## Sc2CSe (R3m)
HSE06 hybrid DFT results
calculated E_gap: 1.51 eV